Simulation summary

Compound	Symmetry	Case	Theory	Result	experimental value
rhombohedral Sr2IrSi	R3m, rhombohedral	-	r²SCAN+rVV10	calculated density 5.30 g/cm3; energy above the lowest-energy combination of other phases 17 meV atom⁻¹; E_coh 4.66 eV/atom; D(E_F) 0.81 per eV per atom	-
tetragonal MgHg2Cd2Te5	I-4m2, tetragonal	-	r²SCAN+rVV10	calculated density 6.22 g/cm3; energy above the lowest-energy combination of other phases 4 meV atom⁻¹; E_coh 2.32 eV/atom	-
monoclinic Zr5N6	C2/m, monoclinic	-	r²SCAN+rVV10	calculated density 6.37 g/cm3; energy above the lowest-energy combination of other phases 32 meV atom⁻¹; E_coh 7.24 eV/atom; D(E_F) 0.24 per eV per atom	-
orthorhombic InAsS3	Cmc21, orthorhombic	-	r²SCAN+rVV10	calculated density 4.36 g/cm3; energy above the lowest-energy combination of other phases 38 meV atom⁻¹; E_coh 3.41 eV/atom	-
orthorhombic Al2HfO5	Cmcm, orthorhombic	-	r²SCAN	calculated density 5.87 g/cm3; energy above the lowest-energy combination of other phases 96 meV atom⁻¹; E_coh 6.87 eV/atom	-
tetragonal ZrAuGa2	P4/mmm, tetragonal	-	r²SCAN	calculated density 10.17 g/cm3; energy above the lowest-energy combination of other phases -1 meV atom⁻¹; E_coh 4.24 eV/atom; D(E_F) 0.33 per eV per atom	-
orthorhombic CeHf2N4	Pnma, orthorhombic	-	r²SCAN+rVV10	calculated density 10.36 g/cm3; energy above the lowest-energy combination of other phases 40 meV atom⁻¹; E_coh 7.13 eV/atom	-
Rh4ZnAl3	Pmmm	-	r²SCAN	calculated density 8.78 g/cm3; energy above the lowest-energy combination of other phases 1 meV atom⁻¹; E_coh 5.29 eV/atom; D(E_F) 0.18 per eV per atom	-
BaLaAlO4	P212121	-	r²SCAN+rVV10	calculated density 5.90 g/cm3; energy above the lowest-energy combination of other phases -13 meV atom⁻¹; E_coh 6.56 eV/atom	-
tetragonal SrLa4Sn15	P4/mmm, tetragonal	without spin polarization	r²SCAN	calculated density 7.24 g/cm3; E_coh 3.84 eV/atom; D(E_F) 0.608 per eV per atom	-
orthorhombic Ni2HfSi	Pnma, orthorhombic	-	r²SCAN	calculated density 10.10 g/cm3; energy above the lowest-energy combination of other phases 47 meV atom⁻¹; E_coh 5.86 eV/atom; D(E_F) 0.45 per eV per atom	-
FeTa2S6	C2/m	-	r²SCAN+U+rVV10	calculated density 5.58 g/cm3	-
BaCu2S2	I4/mmm	-	r²SCAN	calculated density 5.72 g/cm3; energy above the lowest-energy combination of other phases 20 meV atom⁻¹; E_coh 4.25 eV/atom	-
orthorhombic HfTiZnN	Cmcm, orthorhombic	-	r²SCAN	calculated density 9.32 g/cm3; energy above the lowest-energy combination of other phases -14 meV atom⁻¹; E_coh 5.53 eV/atom; D(E_F) 0.44 per eV per atom	-
orthorhombic PrLuSe3	Pnma, orthorhombic	-	r²SCAN+rVV10	calculated density 6.88 g/cm3; energy above the lowest-energy combination of other phases 17 meV atom⁻¹	-
orthorhombic ScPd3Zn2	Cmmm, orthorhombic	-	r²SCAN	calculated density 9.11 g/cm3; energy above the lowest-energy combination of other phases 15 meV atom⁻¹; E_coh 3.94 eV/atom; D(E_F) 0.26 per eV per atom	-
rhombohedral Li7TaO6	R3, rhombohedral	-	r²SCAN	calculated density 4.22 g/cm3; energy above the lowest-energy combination of other phases 35 meV atom⁻¹; E_coh 4.95 eV/atom	-
monoclinic BaGa2As2	P2/m, monoclinic	-	r²SCAN	calculated density 5.45 g/cm3; energy above the lowest-energy combination of other phases 23 meV atom⁻¹; E_coh 3.48 eV/atom	BaGa2As2 (phase not stated): density 5.53 g/cm³ (200 K, calculated from X-ray cell)
orthorhombic Mg3In2Ge3	Pnma, orthorhombic	-	GGA-PBEsol	calculated density 4.87 g/cm3; D(E_F) 0.26 per eV per atom	-
KCuZnTe2	Pnma	-	r²SCAN	calculated density 5.30 g/cm3; energy above the lowest-energy combination of other phases 50 meV atom⁻¹; E_coh 2.77 eV/atom	KCuZnTe2 (tetragonal, I4/mmm): density 5.172 g/cm³ (X-ray density)
CdInAsS	R3m	-	r²SCAN+rVV10	calculated density 5.20 g/cm3; energy above the lowest-energy combination of other phases 20 meV atom⁻¹; E_coh 3.08 eV/atom	-
monoclinic Mg3MnO4	C2/m, monoclinic	-	r²SCAN+U	calculated density 4.09 g/cm3; energy above the lowest-energy combination of other phases 19 meV atom⁻¹	-
monoclinic AgCuSe2	C2/m, monoclinic	-	r²SCAN	calculated density 6.62 g/cm3; energy above the lowest-energy combination of other phases 13 meV atom⁻¹; E_coh 3.10 eV/atom; D(E_F) 0.24 per eV per atom	-
monoclinic Sr2GdRuO6	P21/c, monoclinic	-	r²SCAN	calculated density 6.32 g/cm3; energy above the lowest-energy combination of other phases -15 meV atom⁻¹; E_coh 5.78 eV/atom	-
monoclinic La2Pt4In3	C2/m, monoclinic	-	r²SCAN	calculated density 10.97 g/cm3; energy above the lowest-energy combination of other phases 90 meV atom⁻¹; E_coh 5.09 eV/atom; D(E_F) 0.49 per eV per atom	-
cubic SnSb4Se8	F-43m, cubic	-	r²SCAN+rVV10	calculated density 5.15 g/cm3; energy above the lowest-energy combination of other phases 54 meV atom⁻¹; E_coh 3.06 eV/atom	-
trigonal Ta2Se	P-3m1, trigonal	-	optB86b-vdW	calculated density 12.33 g/cm3; energy above the lowest-energy combination of other phases 291 meV atom⁻¹; D(E_F) 0.49 per eV per atom	-
orthorhombic Nb2SbO6F	Imma, orthorhombic	-	r²SCAN+rVV10	calculated density 5.01 g/cm3; energy above the lowest-energy combination of other phases 180 meV atom⁻¹; E_coh 5.88 eV/atom	-
Ca2PtN2	I4/mmm	-	r²SCAN	calculated density 6.27 g/cm3; energy above the lowest-energy combination of other phases -13 meV atom⁻¹; E_coh 4.74 eV/atom	-
monoclinic LaNb7O12	P21/c, monoclinic	-	r²SCAN	calculated density 6.53 g/cm3; energy above the lowest-energy combination of other phases -7 meV atom⁻¹; E_coh 6.95 eV/atom	-
YMgNi2Si2	P-3m1	-	GGA-PBEsol	calculated density 5.18 g/cm3; D(E_F) 0.52 per eV per atom	-
monoclinic Cu2Al2TeSe3	C2, monoclinic	-	r²SCAN+rVV10	calculated density 4.99 g/cm3; energy above the lowest-energy combination of other phases 15 meV atom⁻¹; E_coh 3.93 eV/atom	-